Formula & Symmetry & Functional & Static relative permittivity & expt. \\
\hline
rutile ZnF2 & P42/mnm & r²SCAN & 7 & - \\
zinc-blende silver(I) iodide & - & LDA & 7 & static permittivity 10 (sphalerite) \\
CuBaB$_{2}$O$_{5}$ & No. 5 & r²SCAN+D4, with HSE06's ε∞ & 7 & static permittivity 7.3 (ceramic, microwave frequency) \\
strontium azide (Sr(N$_{3}$)$_{2}$) & No. 70 & B3LYP & 7 & static permittivity 8.3 \\